Relaxed structures from a DFT study of RuCp2 adsorbed on hydroxylated monoclinic ZrO2(001), with 7.5 bridging OH per nm²

They can include metastable forms and reference structures, such as a clean host or a free molecule. Learned potentials proposed many of the starting structures, and made any amorphous part.

A slab (C10H26O72RuZr32), relaxed in r2SCAN+rVV10 with the first 36 atoms held:
141
Lattice="10.2553 0 0 0 10.4642 0 0 0 33" pbc="T T F"
H 3.344 1.965 5.001
H 8.471 1.965 5.001
H 3.344 7.197 5
H 8.47 7.197 5.002
O 3.894 1.322 5.456
O 9.021 1.323 5.457
O 3.893 6.554 5.456
O 9.021 6.554 5.457
H 0.603 0.282 5.557
H 5.73 0.278 5.562
H 0.602 5.511 5.561
H 5.73 5.51 5.561
O 4.349 3.903 5.783
O 9.478 3.904 5.783
O 4.349 9.136 5.783
O 9.477 9.136 5.783
O 1.222 0.825 6.076
O 6.349 0.824 6.078
O 1.222 6.057 6.077
O 6.349 6.056 6.077
Zr 3.026 5.014 6.702
Zr 8.153 5.014 6.702
Zr 3.026 10.246 6.702
Zr 8.154 10.246 6.702
Zr 5.121 2.435 6.93
Zr 10.249 2.435 6.93
Zr 5.122 7.667 6.93
Zr 10.249 7.667 6.93
O 1.74 3.493 7.247
O 6.868 3.492 7.246
O 1.74 8.725 7.247
O 6.868 8.724 7.247
O 3.649 1.244 8.036
O 8.777 1.244 8.037
O 3.649 6.476 8.036
O 8.777 6.476 8.037
O 4.069 3.925 8.339
O 9.195 3.924 8.34
O 4.069 9.157 8.339
O 9.197 9.157 8.337
O 0.862 1.638 8.844
O 5.988 1.639 8.845
O 0.861 6.87 8.844
O 5.989 6.87 8.844
Zr 2.497 2.8 9.241
Zr 7.623 2.8 9.241
Zr 2.496 8.033 9.241
Zr 7.625 8.033 9.24
Zr 4.757 0.224 9.677
Zr 9.886 0.224 9.675
Zr 4.76 5.456 9.676
Zr 9.886 5.456 9.675
O 1.312 4.28 9.996
O 6.439 4.28 9.999
O 1.312 9.516 9.995
O 6.438 9.514 9.994
O 3.187 1.338 10.629
O 8.315 1.338 10.628
O 3.189 6.57 10.627
O 8.315 6.569 10.627
O 3.662 3.878 10.925
O 8.786 3.881 10.928
O 3.658 9.113 10.925
O 8.788 9.111 10.915
O 0.401 0.931 11.57
O 5.529 0.93 11.568
O 0.405 6.161 11.562
O 5.531 6.161 11.567
Zr 2.093 4.993 11.877
Zr 7.219 4.994 11.881
Zr 2.092 10.226 11.879
Zr 7.22 10.227 11.872
Zr 4.351 2.425 12.317
Zr 9.476 2.428 12.316
Zr 4.345 7.655 12.313
Zr 9.479 7.657 12.307
O 0.874 3.563 12.694
O 6.009 3.554 12.697
O 0.88 8.786 12.684
O 6.002 8.791 12.688
O 2.772 1.297 13.227
O 7.894 1.301 13.225
O 2.763 6.527 13.222
O 7.902 6.535 13.22
O 3.213 3.978 13.505
O 8.342 3.989 13.518
O 3.213 9.212 13.511
O 8.343 9.218 13.485
O 5.085 1.76 14.345
O 10.201 1.778 14.328
O 5.07 6.998 14.319
O 10.202 7 14.327
Zr 1.718 2.788 14.615
Zr 6.85 2.785 14.629
Zr 1.72 8.014 14.617
Zr 6.848 8.003 14.6
Zr 8.945 0.213 14.838
Zr 3.8 0.219 14.865
Zr 3.807 5.451 14.857
Zr 8.928 5.458 14.871
O 0.507 4.423 15.435
O 5.64 4.433 15.424
O 0.54 9.699 15.392
O 5.617 9.651 15.444
O 2.457 1.317 15.792
O 7.618 1.315 15.797
H 6.266 5.067 15.835
O 7.512 6.491 15.765
O 2.49 6.564 15.788
H 6.266 10.264 15.839
H 1.154 10.304 15.851
H 1.106 4.973 15.971
O 8.112 9.085 15.98
O 2.957 3.895 16.086
O 8.099 3.89 16.105
O 2.958 9.13 16.102
H 8.689 3.236 16.49
H 3.522 8.463 16.503
H 3.496 3.252 16.552
H 9.861 7.605 16.732
H 8.261 8.814 16.903
C 9.998 7.373 17.777
H 8.03 0.439 18.078
H 8.485 5.763 18.155
H 6.234 8.91 18.247
H 1.375 8.786 18.353
C 9.273 6.399 18.532
C 0.678 8.014 18.643
C 7.872 10.273 18.941
C 6.907 9.22 19.033
Ru 8.899 8.375 19.383
C 9.766 6.439 19.871
C 0.533 7.437 19.939
C 8.534 10.372 20.2
C 6.971 8.675 20.35
H 9.316 0.608 20.451
H 9.422 5.828 20.691
H 6.366 7.868 20.732
H 1.094 7.708 20.82
C 7.977 9.388 21.072
H 8.268 9.21 22.096

A slab (C10H26O72RuZr32), relaxed in r2SCAN+rVV10 with the first 36 atoms held:
141
Lattice="10.2553 0 0 0 10.4642 0 0 0 33" pbc="T T F"
H 3.344 1.965 5.001
H 8.471 1.965 5.001
H 3.344 7.197 5
H 8.47 7.197 5.002
O 3.894 1.322 5.456
O 9.021 1.323 5.457
O 3.893 6.554 5.456
O 9.021 6.554 5.457
H 0.603 0.282 5.557
H 5.73 0.278 5.562
H 0.602 5.511 5.561
H 5.73 5.51 5.561
O 4.349 3.903 5.783
O 9.478 3.904 5.783
O 4.349 9.136 5.783
O 9.477 9.136 5.783
O 1.222 0.825 6.076
O 6.349 0.824 6.078
O 1.222 6.057 6.077
O 6.349 6.056 6.077
Zr 3.026 5.014 6.702
Zr 8.153 5.014 6.702
Zr 3.026 10.246 6.702
Zr 8.154 10.246 6.702
Zr 5.121 2.435 6.93
Zr 10.249 2.435 6.93
Zr 5.122 7.667 6.93
Zr 10.249 7.667 6.93
O 1.74 3.493 7.247
O 6.868 3.492 7.246
O 1.74 8.725 7.247
O 6.868 8.724 7.247
O 3.649 1.244 8.036
O 8.777 1.244 8.037
O 3.649 6.476 8.036
O 8.777 6.476 8.037
O 4.069 3.925 8.339
O 9.195 3.924 8.34
O 4.069 9.157 8.339
O 9.197 9.157 8.337
O 0.862 1.638 8.844
O 5.988 1.638 8.845
O 0.861 6.87 8.844
O 5.989 6.869 8.844
Zr 2.497 2.799 9.241
Zr 7.623 2.8 9.242
Zr 2.496 8.033 9.241
Zr 7.625 8.032 9.24
Zr 4.757 0.224 9.677
Zr 9.887 0.224 9.675
Zr 4.76 5.456 9.676
Zr 9.886 5.456 9.676
O 1.312 4.279 9.996
O 6.439 4.28 9.999
O 1.312 9.516 9.995
O 6.438 9.514 9.994
O 3.187 1.338 10.629
O 8.315 1.338 10.628
O 3.189 6.569 10.627
O 8.315 6.568 10.627
O 3.662 3.877 10.925
O 8.786 3.88 10.928
O 3.658 9.112 10.925
O 8.788 9.111 10.915
O 0.402 0.93 11.57
O 5.53 0.93 11.567
O 0.405 6.161 11.562
O 5.531 6.16 11.567
Zr 2.093 4.992 11.877
Zr 7.219 4.993 11.881
Zr 2.093 10.226 11.879
Zr 7.22 10.226 11.873
Zr 4.351 2.425 12.317
Zr 9.476 2.427 12.316
Zr 4.345 7.654 12.313
Zr 9.479 7.656 12.307
O 0.874 3.562 12.694
O 6.008 3.553 12.698
O 0.88 8.785 12.683
O 6.001 8.791 12.688
O 2.773 1.296 13.226
O 7.894 1.3 13.225
O 2.763 6.526 13.222
O 7.902 6.533 13.22
O 3.213 3.978 13.505
O 8.342 3.988 13.519
O 3.213 9.211 13.511
O 8.343 9.218 13.485
O 5.085 1.758 14.345
O 10.202 1.777 14.328
O 5.071 6.997 14.319
O 10.202 6.999 14.326
Zr 1.718 2.787 14.615
Zr 6.85 2.784 14.629
Zr 1.72 8.014 14.618
Zr 6.848 8.002 14.6
Zr 8.945 0.212 14.839
Zr 3.801 0.218 14.865
Zr 3.807 5.45 14.857
Zr 8.928 5.457 14.872
O 0.507 4.421 15.434
O 5.639 4.432 15.425
O 5.617 9.648 15.446
O 0.541 9.699 15.39
O 2.456 1.315 15.792
O 7.618 1.314 15.798
H 6.265 5.065 15.837
O 7.512 6.49 15.765
O 2.491 6.563 15.789
H 1.156 10.306 15.848
H 6.266 10.259 15.844
H 1.105 4.97 15.973
O 8.114 9.084 15.981
O 2.956 3.894 16.086
O 8.098 3.89 16.106
O 2.958 9.129 16.102
H 8.686 3.235 16.492
H 3.52 8.461 16.504
H 3.497 3.251 16.551
H 9.851 7.587 16.729
H 8.262 8.809 16.903
C 9.993 7.35 17.772
H 7.989 0.39 18.091
H 8.494 5.725 18.144
H 6.213 8.841 18.269
H 1.36 8.772 18.353
C 9.277 6.365 18.523
C 0.67 7.992 18.641
C 7.842 10.22 18.954
C 6.888 9.158 19.051
Ru 8.89 8.333 19.387
C 9.774 6.401 19.861
C 0.533 7.405 19.933
C 8.511 10.325 20.209
C 6.966 8.613 20.368
H 9.287 0.568 20.455
H 9.437 5.782 20.678
H 1.094 7.674 20.815
H 6.371 7.8 20.755
C 7.969 9.335 21.084
H 8.27 9.159 22.105

A slab (C10H26O72RuZr32), relaxed in r2SCAN+rVV10 with the first 36 atoms held:
141
Lattice="10.2553 0 0 0 10.4642 0 0 0 33" pbc="T T F"
H 3.344 1.965 5.001
H 8.471 1.965 5.001
H 3.344 7.197 5
H 8.47 7.197 5.002
O 3.894 1.322 5.456
O 9.021 1.323 5.457
O 3.893 6.554 5.456
O 9.021 6.554 5.457
H 0.603 0.282 5.557
H 5.73 0.278 5.562
H 0.602 5.511 5.561
H 5.73 5.51 5.561
O 4.349 3.903 5.783
O 9.478 3.904 5.783
O 4.349 9.136 5.783
O 9.477 9.136 5.783
O 1.222 0.825 6.076
O 6.349 0.824 6.078
O 1.222 6.057 6.077
O 6.349 6.056 6.077
Zr 3.026 5.014 6.702
Zr 8.153 5.014 6.702
Zr 3.026 10.246 6.702
Zr 8.154 10.246 6.702
Zr 5.121 2.435 6.93
Zr 10.249 2.435 6.93
Zr 5.122 7.667 6.93
Zr 10.249 7.667 6.93
O 1.74 3.493 7.247
O 6.868 3.492 7.246
O 1.74 8.725 7.247
O 6.868 8.724 7.247
O 3.649 1.244 8.036
O 8.777 1.244 8.037
O 3.649 6.476 8.036
O 8.777 6.476 8.037
O 4.069 3.925 8.339
O 9.197 3.925 8.338
O 4.069 9.157 8.339
O 9.195 9.156 8.341
O 0.862 1.638 8.844
O 5.989 1.638 8.845
O 0.861 6.871 8.843
O 5.988 6.871 8.844
Zr 2.496 2.8 9.24
Zr 7.625 2.8 9.24
Zr 2.497 8.032 9.24
Zr 7.623 8.033 9.242
Zr 4.761 0.223 9.676
Zr 9.886 0.224 9.676
Zr 4.757 5.456 9.675
Zr 9.886 5.456 9.675
O 1.312 4.284 9.993
O 6.439 4.283 9.993
O 1.311 9.512 9.996
O 6.44 9.512 10
O 3.189 1.337 10.628
O 8.315 1.337 10.628
O 3.187 6.57 10.627
O 8.315 6.57 10.629
O 3.658 3.88 10.922
O 8.788 3.878 10.919
O 3.662 9.111 10.925
O 8.786 9.113 10.93
O 0.404 0.928 11.563
O 5.532 0.928 11.566
O 0.403 6.163 11.565
O 5.53 6.163 11.567
Zr 2.092 4.994 11.875
Zr 7.219 4.993 11.873
Zr 2.091 10.224 11.876
Zr 7.223 10.227 11.884
Zr 4.345 2.421 12.311
Zr 9.478 2.422 12.31
Zr 4.353 7.659 12.314
Zr 9.474 7.656 12.315
O 0.881 3.552 12.681
O 5.999 3.558 12.684
O 0.874 8.79 12.691
O 6.011 8.788 12.697
O 2.76 1.294 13.223
O 7.905 1.3 13.225
O 2.776 6.527 13.222
O 7.892 6.533 13.225
O 3.215 3.98 13.508
O 8.336 3.985 13.493
O 3.212 9.209 13.506
O 8.347 9.222 13.525
O 5.072 1.764 14.312
O 10.205 1.767 14.332
O 5.082 6.998 14.341
O 10.207 6.993 14.317
Zr 1.721 2.79 14.615
Zr 6.845 2.775 14.604
Zr 1.718 8.013 14.607
Zr 6.851 8.018 14.629
Zr 8.938 5.447 14.843
Zr 3.802 0.222 14.855
Zr 8.925 0.225 14.886
Zr 3.81 5.452 14.858
O 5.635 4.424 15.429
O 0.534 4.465 15.381
O 0.499 9.629 15.422
O 5.626 9.663 15.425
O 7.501 1.27 15.762
O 2.506 1.352 15.795
H 1.154 5.085 15.811
O 2.46 6.543 15.788
O 7.614 6.55 15.797
H 6.253 10.286 15.849
H 6.269 5.006 15.89
O 8.116 3.86 16.033
H 1.075 10.122 16.03
O 2.962 3.912 16.097
O 2.939 9.135 16.092
O 8.077 9.128 16.106
H 3.515 3.244 16.512
H 3.481 8.494 16.559
H 8.637 8.486 16.552
H 10.045 1.802 16.708
H 8.516 3.435 16.802
C 10.013 1.507 17.749
H 9.028 5.405 17.932
H 1.481 5.077 17.992
H 1.925 1.262 18.218
H 7.826 1.502 18.216
C 0.904 1.258 18.565
C 8.841 1.404 18.565
C 0.793 4.94 18.813
C 9.628 5.096 18.776
Ru 10.113 3.026 19.309
C 0.439 1.005 19.889
C 9.268 1.095 19.889
C 1.153 4.563 20.142
C 9.114 4.811 20.078
H 8.076 4.846 20.369
H 2.155 4.365 20.492
H 1.058 0.781 20.744
H 8.625 0.946 20.742
C 10.216 4.482 20.924
H 10.157 4.217 21.968

A slab (C10H26O72RuZr32), relaxed in r2SCAN+rVV10 with the first 36 atoms held:
141
Lattice="10.2553 0 0 0 10.4642 0 0 0 33" pbc="T T F"
H 3.344 1.965 5.001
H 8.471 1.965 5.001
H 3.344 7.197 5
H 8.47 7.197 5.002
O 3.894 1.322 5.456
O 9.021 1.323 5.457
O 3.893 6.554 5.456
O 9.021 6.554 5.457
H 0.603 0.282 5.557
H 5.73 0.278 5.562
H 0.602 5.511 5.561
H 5.73 5.51 5.561
O 4.349 3.903 5.783
O 9.478 3.904 5.783
O 4.349 9.136 5.783
O 9.477 9.136 5.783
O 1.222 0.825 6.076
O 6.349 0.824 6.078
O 1.222 6.057 6.077
O 6.349 6.056 6.077
Zr 3.026 5.014 6.702
Zr 8.153 5.014 6.702
Zr 3.026 10.246 6.702
Zr 8.154 10.246 6.702
Zr 5.121 2.435 6.93
Zr 10.249 2.435 6.93
Zr 5.122 7.667 6.93
Zr 10.249 7.667 6.93
O 1.74 3.493 7.247
O 6.868 3.492 7.246
O 1.74 8.725 7.247
O 6.868 8.724 7.247
O 3.649 1.244 8.036
O 8.777 1.244 8.037
O 3.649 6.476 8.036
O 8.777 6.476 8.037
O 4.07 3.925 8.337
O 9.197 3.925 8.338
O 4.068 9.156 8.34
O 9.197 9.157 8.339
O 0.862 1.637 8.845
O 5.988 1.639 8.846
O 0.86 6.871 8.845
O 5.987 6.873 8.846
Zr 2.497 2.8 9.239
Zr 7.624 2.801 9.24
Zr 2.495 8.032 9.241
Zr 7.625 8.031 9.241
Zr 4.759 0.223 9.675
Zr 9.888 0.223 9.676
Zr 4.758 5.455 9.675
Zr 9.885 5.455 9.676
O 1.311 4.282 9.993
O 6.443 4.289 9.989
O 1.312 9.512 9.999
O 6.44 9.511 9.995
O 3.187 1.335 10.628
O 8.316 1.336 10.627
O 3.187 6.57 10.628
O 8.314 6.569 10.63
O 3.66 3.877 10.916
O 8.788 3.879 10.92
O 3.659 9.112 10.928
O 8.789 9.108 10.925
O 0.403 0.926 11.568
O 5.529 0.921 11.563
O 0.401 6.16 11.569
O 5.525 6.157 11.575
Zr 2.093 4.993 11.872
Zr 7.22 4.992 11.876
Zr 2.092 10.225 11.883
Zr 7.22 10.223 11.875
Zr 4.348 2.419 12.308
Zr 9.476 2.424 12.31
Zr 4.348 7.661 12.316
Zr 9.477 7.655 12.318
O 6.015 3.536 12.666
O 0.879 3.554 12.685
O 0.881 8.783 12.694
O 6.004 8.79 12.693
O 2.772 1.301 13.225
O 7.895 1.292 13.22
O 2.769 6.532 13.224
O 7.895 6.528 13.228
O 3.216 3.986 13.49
O 8.345 3.98 13.502
O 3.215 9.223 13.519
O 8.34 9.209 13.506
O 5.075 1.761 14.325
O 10.197 1.77 14.322
O 5.067 7.019 14.338
O 10.207 6.994 14.341
Zr 1.72 2.774 14.607
Zr 6.852 2.777 14.601
Zr 1.722 8.014 14.626
Zr 6.843 8.021 14.619
Zr 3.815 5.448 14.838
Zr 3.796 0.222 14.88
Zr 8.935 0.218 14.856
Zr 8.925 5.452 14.861
O 5.686 4.465 15.336
O 0.496 4.426 15.435
O 0.507 9.662 15.422
O 5.635 9.657 15.436
O 2.37 1.257 15.765
O 7.617 1.329 15.79
H 1.143 5.05 15.82
H 6.294 5.043 15.835
O 2.465 6.532 15.79
O 7.586 6.551 15.797
H 1.136 10.292 15.834
O 3.009 3.849 15.996
H 6.236 10.21 15.966
O 8.088 3.892 16.09
O 2.963 9.114 16.098
O 8.083 9.13 16.089
H 8.671 3.235 16.48
H 3.523 8.475 16.547
H 8.63 8.481 16.54
H 4.892 2.147 16.76
H 3.212 3.622 16.916
H 5.08 5.889 17.506
C 4.866 1.956 17.823
H 2.699 1.554 18.191
H 2.522 5.471 18.29
H 7.007 2.175 18.412
C 4.744 5.613 18.495
C 3.691 1.683 18.594
C 5.986 1.997 18.706
C 3.397 5.389 18.917
Ru 4.579 3.571 19.274
C 5.601 5.464 19.625
H 6.673 5.576 19.62
C 4.089 1.558 19.958
C 5.503 1.751 20.027
C 3.423 5.1 20.315
H 3.437 1.346 20.79
C 4.782 5.149 20.753
H 6.102 1.717 20.924
H 2.565 4.889 20.934
H 5.131 4.975 21.759

A slab (C10H26O72RuZr32), relaxed in r2SCAN+rVV10 with the first 36 atoms held:
141
Lattice="10.2553 0 0 0 10.4642 0 0 0 33" pbc="T T F"
H 3.344 1.965 5.001
H 8.471 1.965 5.001
H 3.344 7.197 5
H 8.47 7.197 5.002
O 3.894 1.322 5.456
O 9.021 1.323 5.457
O 3.893 6.554 5.456
O 9.021 6.554 5.457
H 0.603 0.282 5.557
H 5.73 0.278 5.562
H 0.602 5.511 5.561
H 5.73 5.51 5.561
O 4.349 3.903 5.783
O 9.478 3.904 5.783
O 4.349 9.136 5.783
O 9.477 9.136 5.783
O 1.222 0.825 6.076
O 6.349 0.824 6.078
O 1.222 6.057 6.077
O 6.349 6.056 6.077
Zr 3.026 5.014 6.702
Zr 8.153 5.014 6.702
Zr 3.026 10.246 6.702
Zr 8.154 10.246 6.702
Zr 5.121 2.435 6.93
Zr 10.249 2.435 6.93
Zr 5.122 7.667 6.93
Zr 10.249 7.667 6.93
O 1.74 3.493 7.247
O 6.868 3.492 7.246
O 1.74 8.725 7.247
O 6.868 8.724 7.247
O 3.649 1.244 8.036
O 8.777 1.244 8.037
O 3.649 6.476 8.036
O 8.777 6.476 8.037
O 4.068 3.924 8.341
O 9.197 3.925 8.339
O 4.069 9.157 8.338
O 9.196 9.157 8.339
O 0.861 1.638 8.844
O 5.989 1.639 8.844
O 0.862 6.87 8.844
O 5.989 6.87 8.844
Zr 2.495 2.801 9.242
Zr 7.624 2.8 9.24
Zr 2.497 8.033 9.24
Zr 7.624 8.032 9.24
Zr 4.758 0.224 9.675
Zr 9.885 0.224 9.676
Zr 4.758 5.456 9.676
Zr 9.888 5.455 9.676
O 1.312 4.28 10
O 6.439 4.28 9.995
O 1.311 9.515 9.993
O 6.44 9.516 9.993
O 3.187 1.338 10.628
O 8.315 1.338 10.628
O 3.188 6.569 10.628
O 8.317 6.569 10.628
O 3.659 3.881 10.93
O 8.789 3.879 10.925
O 3.66 9.111 10.919
O 8.786 9.112 10.922
O 0.402 0.931 11.567
O 5.53 0.931 11.566
O 0.405 6.16 11.566
O 5.531 6.16 11.563
Zr 2.095 4.995 11.884
Zr 7.218 4.992 11.877
Zr 2.091 10.226 11.873
Zr 7.22 10.226 11.876
Zr 4.346 2.424 12.315
Zr 9.481 2.427 12.315
Zr 4.351 7.655 12.31
Zr 9.473 7.653 12.311
O 0.883 3.556 12.696
O 6.002 3.559 12.691
O 0.872 8.79 12.684
O 6.009 8.784 12.681
O 2.764 1.301 13.225
O 7.903 1.295 13.223
O 2.777 6.533 13.224
O 7.888 6.526 13.223
O 3.218 3.99 13.524
O 8.34 3.977 13.506
O 3.209 9.218 13.492
O 8.343 9.213 13.509
O 5.078 1.762 14.318
O 10.21 1.767 14.341
O 5.077 6.999 14.332
O 10.199 6.996 14.313
Zr 1.724 2.786 14.63
Zr 6.845 2.781 14.608
Zr 1.717 8.007 14.604
Zr 6.849 8.023 14.615
Zr 3.811 0.215 14.843
Zr 8.938 0.221 14.858
Zr 3.797 5.457 14.886
Zr 8.93 5.454 14.855
O 0.498 4.431 15.425
O 5.627 4.398 15.422
O 0.508 9.657 15.43
O 5.662 9.697 15.38
O 2.484 1.317 15.796
O 7.587 1.312 15.788
H 1.126 5.054 15.848
O 2.373 6.502 15.762
O 7.633 6.584 15.795
H 6.282 10.319 15.812
H 1.143 10.242 15.885
H 6.204 4.894 16.028
O 2.991 9.091 16.031
O 2.95 3.897 16.106
O 8.068 3.903 16.091
O 8.091 9.143 16.098
H 8.643 8.475 16.512
H 3.51 3.258 16.555
H 8.61 3.26 16.555
H 4.91 7.033 16.715
H 3.384 8.671 16.807
C 4.883 6.737 17.756
H 3.92 0.173 17.931
H 6.627 10.299 18.005
H 7.053 6.494 18.215
H 2.698 6.729 18.234
C 6.034 6.489 18.566
C 3.716 6.633 18.578
C 5.934 10.166 18.823
C 4.515 10.326 18.778
Ru 4.99 8.255 19.316
C 5.575 6.235 19.893
C 4.15 6.324 19.9
C 3.993 10.045 20.077
C 6.286 9.789 20.154
H 2.953 10.084 20.363
H 7.285 9.589 20.511
H 6.199 6.012 20.745
H 3.51 6.175 20.756
C 5.088 9.713 20.929
H 5.024 9.449 21.973

A slab (C10H26O72RuZr32), relaxed in r2SCAN+rVV10 with the first 36 atoms held:
141
Lattice="10.2553 0 0 0 10.4642 0 0 0 33" pbc="T T F"
H 3.344 1.965 5.001
H 8.471 1.965 5.001
H 3.344 7.197 5
H 8.47 7.197 5.002
O 3.894 1.322 5.456
O 9.021 1.323 5.457
O 3.893 6.554 5.456
O 9.021 6.554 5.457
H 0.603 0.282 5.557
H 5.73 0.278 5.562
H 0.602 5.511 5.561
H 5.73 5.51 5.561
O 4.349 3.903 5.783
O 9.478 3.904 5.783
O 4.349 9.136 5.783
O 9.477 9.136 5.783
O 1.222 0.825 6.076
O 6.349 0.824 6.078
O 1.222 6.057 6.077
O 6.349 6.056 6.077
Zr 3.026 5.014 6.702
Zr 8.153 5.014 6.702
Zr 3.026 10.246 6.702
Zr 8.154 10.246 6.702
Zr 5.121 2.435 6.93
Zr 10.249 2.435 6.93
Zr 5.122 7.667 6.93
Zr 10.249 7.667 6.93
O 1.74 3.493 7.247
O 6.868 3.492 7.246
O 1.74 8.725 7.247
O 6.868 8.724 7.247
O 3.649 1.244 8.036
O 8.777 1.244 8.037
O 3.649 6.476 8.036
O 8.777 6.476 8.037
O 4.069 3.925 8.338
O 9.196 3.925 8.339
O 4.068 9.156 8.341
O 9.197 9.157 8.339
O 0.862 1.637 8.844
O 5.989 1.638 8.845
O 0.861 6.871 8.844
O 5.989 6.87 8.843
Zr 2.497 2.8 9.24
Zr 7.624 2.8 9.24
Zr 2.495 8.033 9.242
Zr 7.624 8.031 9.241
Zr 4.758 0.224 9.676
Zr 9.889 0.223 9.676
Zr 4.758 5.456 9.675
Zr 9.885 5.456 9.676
O 1.311 4.282 9.994
O 6.439 4.283 9.993
O 1.312 9.512 10
O 6.439 9.512 9.995
O 3.187 1.337 10.628
O 8.316 1.336 10.628
O 3.187 6.57 10.629
O 8.315 6.57 10.628
O 3.66 3.878 10.92
O 8.785 3.88 10.923
O 3.658 9.112 10.93
O 8.789 9.11 10.925
O 0.405 0.928 11.566
O 5.531 0.928 11.564
O 0.402 6.162 11.567
O 5.53 6.162 11.565
Zr 2.091 4.993 11.874
Zr 7.22 4.993 11.876
Zr 2.095 10.226 11.884
Zr 7.218 10.223 11.877
Zr 4.351 2.422 12.311
Zr 9.472 2.42 12.312
Zr 4.346 7.655 12.315
Zr 9.48 7.659 12.315
O 0.871 3.558 12.684
O 6.008 3.553 12.684
O 0.883 8.787 12.696
O 6.002 8.789 12.69
O 2.777 1.3 13.224
O 7.887 1.294 13.223
O 2.764 6.532 13.225
O 7.903 6.526 13.222
O 3.208 3.985 13.493
O 8.342 3.979 13.509
O 3.218 9.221 13.524
O 8.34 9.208 13.505
O 5.076 1.766 14.333
O 10.199 1.763 14.312
O 5.079 6.99 14.316
O 10.209 6.998 14.341
Zr 1.716 2.775 14.604
Zr 6.848 2.79 14.617
Zr 1.723 8.017 14.629
Zr 6.845 8.011 14.607
Zr 3.81 5.446 14.845
Zr 3.797 0.224 14.886
Zr 8.929 0.221 14.855
Zr 8.938 5.452 14.858
O 0.508 4.424 15.429
O 5.66 4.462 15.388
O 5.627 9.627 15.418
O 0.497 9.662 15.424
O 2.373 1.27 15.762
O 7.634 1.352 15.795
H 6.28 5.083 15.818
O 2.484 6.548 15.797
O 7.587 6.543 15.788
H 1.125 10.284 15.848
H 1.141 5.007 15.89
O 2.988 3.859 16.037
H 6.201 10.12 16.028
O 8.091 3.911 16.099
O 2.948 9.128 16.105
O 8.066 9.134 16.091
H 8.643 3.242 16.511
H 3.506 8.49 16.558
H 8.608 8.491 16.555
H 4.914 1.769 16.71
H 3.398 3.417 16.79
C 4.884 1.455 17.746
H 6.64 4.995 18.02
H 3.936 5.344 17.967
H 7.052 1.187 18.2
H 2.699 1.46 18.225
C 6.033 1.185 18.552
C 3.715 1.349 18.567
C 5.954 4.859 18.843
C 4.534 5.026 18.809
Ru 5.005 2.95 19.324
C 5.573 0.916 19.875
C 4.148 1.018 19.884
C 4.021 4.736 20.11
C 6.314 4.47 20.168
H 2.983 4.776 20.403
H 7.314 4.263 20.515
H 6.195 0.676 20.723
H 3.508 0.862 20.739
C 5.121 4.392 20.951
H 5.062 4.12 21.993
